Calculated properties

r2SCAN+rVV10 gives SrHoInCl₆ (space group P3̄1c, No. 163) an average volume per atom of 31.9 Å^3/atom.